Calculated properties

Crystal & Case & Theory & r(O–H) (newly formed bond, product) [Å] \\
\hline
α-quartz SiO2(0001) with 9.7 geminal silanols per nm² & etch step (*O)SiF3 + H2(g) → *OH + SiHF3(g) (H2 breaking the last Si-O back bond; once the site has reacted with 1 HF), 1.44 nm² cell & r²SCAN+rVV10 & 0.98 \\